| formula | space group | case | functional | remark | result |
|---|---|---|---|---|---|
| CsTiTe2 | C2/c, No. 15 | (001) slab, 8.8 Å thick film | DFT-LDA | doubtful: it includes the strain energy of another functional's geometry | surface energy per unit area 0.56 J m⁻² |
| Ag2Cu4Al | R3m, No. 160 | (11-20) slab, 5.5 Å thick film | optB88-vdW | doubtful | density of states within about 0.2 eV of the Fermi energy 0.369 states/eV per atom |
| Y3InO | P63/mmc | S substituting for O, 1 in 6 | GGA-PBEsol | - | density of states within about 0.4 eV of the Fermi energy 0.820 states/eV per atom |
| Pd5AgZn4 | P4/mmm, No. 123 | (101) slab, 11.4 Å thick film | HSE | doubtful: it includes the strain energy of another functional's geometry | surface energy per unit area 1.47 J m⁻² |
| Np4S3O | Pm-3m | - | HSE | - | calculated bandgap 0.00 eV |
| BiRhF6 | R-3, No. 148 | Co on the Rh site (Co_Rh), 1 out of 4 | GGA-PBEsol | - | calculated energy of the lowest unoccupied state relative to the highest occupied state 0.000 eV |
| WCr4Al | F-43m, No. 216 | Co on the Cr site (Co_Cr), 1 out of 16 | r²SCAN | - | density of states within about 0.4 eV of the Fermi energy 0.756 states/eV per atom |
| SrPt2CuSi2 | - | (10-10) film, about 11 Å thick (on the ordered crystal's own axes), with Co for the outermost Pt | GGA-PBEsol | - | net magnetization 0.13 μB/atom |
| SrMgLaIn | P4mm | (110) surface, 8.4 Å film | MVS | - | density of states within about 0.2 eV of the Fermi energy 0.594 states/eV per atom |
| Ta2CrSe6 | C2/m, No. 12 | free-standing 2D crystal, 1L | HSE | - | calculated bandgap 0.00 eV |
| Pb4CdS3Se2 | R3m | - | r²SCAN | - | calculated E_g (direct) 0.826 eV |
| AuSn4Sb3 | Pmn21, No. 31 | Ga on the Sn site (Ga_Sn) (site 1 of 3), 1 out of 16 | HSE | - | density of states within about 0.4 eV of the Fermi energy 0.170 states/eV per atom |
| Ca2ZnNAs | P21/m, No. 11 | (100) slab, 19.0 Å thick film | SOGGA | - | valence band maximum below the vacuum level 2.26 eV |
| Mg3La4 | Cmmm, No. 65 | neutral Mg vacancy (V_Mg) (site 2 of 2), 28-site supercell | r2SCAN+SOC | - | density of states within about 0.4 eV of the Fermi energy 1.333 states/eV per atom |
| InAl2P3 | P3m1, No. 156 | neutral P vacancy (V_P) (site 4 of 6), 48-site supercell | DSH | doubtful | total magnetization of the cell 0.500 μ_B; maximum local spin moment 0.065 μ_B |
| Hf2Zr3Sb3 | P63/mcm, No. 193 | Ta on the Hf site (Ta_Hf), 1 out of 8 | HSE | - | density of states within about 0.4 eV of the Fermi energy 0.662 states/eV per atom |
| ordered In0.2Ga0.8N | Imm2, No. 44 | neutral interstitial H atom (H_i), pure-element reservoirs, 30-atom supercell | r²SCAN | - | E_form 2.48 eV |
| Cu2ZnSiO4 | C2/m, No. 12 | (010) slab, 4.2 Å thick film | r2SCAN+rVV10 | - | valence band maximum below the vacuum level 4.95 eV |
| Ru4Rh3 | P63/m, No. 176 | (0001) slab, 6.4 Å thick film | DFT-LDA | - | density of states within about 0.2 eV of the Fermi energy 1.674 states/eV per atom |
| SnMoO4 | I41md | - | GGA-PBEsol | not the ground state | net magnetization 0.31 μB/atom |
| Co5Ag2Cu | P3m1, No. 156 | Au on the Ag site (Au_Ag) (next to 6 Ag and 6 Co), doped with 25% gold | HSE | - | density of states within about 0.4 eV of the Fermi energy 0.277 states/eV per atom; spin polarization near the Fermi level -22.30 %; total magnetization of the cell 20.18 μ_B; maximum local spin moment 2.217 μ_B |
| CuAsSe2 | Pnma, No. 62 | free-standing 2D crystal, 2 monolayers | HSE06+D3(BJ) | - | calculated bandgap 0.59 eV |
| anticotunnite dimagnesium silicide | - | - | rev-vdW-DF2 | - | density of states within about 0.4 eV of the Fermi energy 0.218 states/eV per atom |
| Ca2AuGe2 | C2/m, No. 12 | - | r²SCAN | - | shortest interatomic contact 2.498 Å |
| W2P3 | C2/m, No. 12 | (100) slab, 10.4 Å thick film | HSE12s | - | calculated bandgap 0.00 eV |
| ordered In0.875Ga0.125As | Cm, No. 8 | Cd on the In site (Cd_In) (site 4 of 5), doped with 14.3% cadmium | HSE | - | calculated widest band gap in the vicinity of the Fermi level 0.263 eV; calculated energy of the lowest unoccupied state relative to the highest occupied state 0.000 eV |
| ScGaAlN3 | P63mc, No. 186 | neutral Al vacancy (V_Al), 36-site supercell | r²SCAN | - | mean outward NN displacement Δr around the defect 1.255 Å; maximum host-atom displacement 1.606 Å |
| Rb3NbSeSTe2 | Cm, No. 8 | - | r²SCAN | - | polycrystalline shear wave velocity 1.202 km s⁻¹; θ_D from the mean sound velocity 117.4 K |
| CaC6 | P63/mmc, No. 194 | - | r²SCAN | - | formation energy per atom -0.16 eV per atom |
| Mg2In3 | R-3m, No. 166 | neutral In vacancy (V_In) (next to 6 In and 6 Mg), 35-site supercell | GGA-PBEsol | doubtful: it relaxed to a cell whose proportions differ from the given one's by over 8% | density of states within about 0.4 eV of the Fermi energy 0.404 states/eV per atom |
| Hf4FeSi | P4/mcc, No. 124 | - | mBEEF | - | density of states within about 0.4 eV of the Fermi energy 0.966 states/eV per atom |
| stannous selenide | P21/m, No. 11 | free-standing 2D crystal, 1L | GGA-PBEsol | doubtful: the cells may differ in a second way, such as a distortion that only some of them made, so their differences needn't come from the stated change | conduction-band effective mass 0.10 m_e |